Computed values

Calculations on tetragonal CaAu2InAl (space group No. 129) with DFT-r2SCAN yield a net moment of 0.00 μB per atom.
With r2SCAN+rVV10, we obtain for tetragonal Au12S5Br2 (space group No. 121) a net moment of 0.00 μB per atom.
Calculations on beta-LiAsSe2 with rev-vdW-DF2 yield a net moment of 0.00 μB per atom.
With DFT-PBE, we obtain for SmNi3Ge2 (space group P6/mmm) (remark: 4f moments left out) a net moment of 0.00 μB per atom.
Calculations on Cu2MnO5 (space group Cc) with r2SCAN+U yield a net moment of 0.00 μB per atom.
With r2SCAN+rVV10, we obtain for YH2Br (space group P21/m) a net moment of 0.00 μB per atom.
With r2SCAN+U, we obtain for orthorhombic FeGaN2F6 (space group No. 46) a net moment of 0.00 μB per atom.
With DFT-r2SCAN, we obtain for tetragonal PdPt2CuZn2 (space group No. 123) a net moment of 0.00 μB per atom.
Calculations on orthorhombic aluminum oxyiodide (space group No. 29) with DFT-PBE yield a net moment of 0.00 μB per atom.
With DFT-r2SCAN, we obtain for tetragonal Li4NdPt4 (space group No. 87) (remark: 4f moments left out) a net moment of 0.00 μB per atom.
Calculations on MgPtS2 (space group C2/m) with r2SCAN+rVV10 yield a net moment of 0.00 μB per atom.
With DFT-r2SCAN, we obtain for monoclinic LiRhCl4 (space group No. 13) a net moment of 0.00 μB per atom.